DFT results

Within HSE, TlCoPaSe3 [Cmcm] is found to have a calculated lowest direct bandgap of 1.25 eV.
Within HSE, ordered Mg0.5Hg0.5Te [P3m1] is found to have a calculated lowest direct bandgap of 1.04 eV, a calculated E_gap with SO coupling of 0.77 eV and a calculated minimum direct band gap with spin-orbit coupling of 0.77 eV.
Within HSE, Tl3PuCl6 [P21/c] is found to have a calculated lowest direct bandgap of 3.57 eV.
Within HSE, CaZn2MnF8 [I-4] is found to have a calculated lowest direct bandgap of 5.40 eV.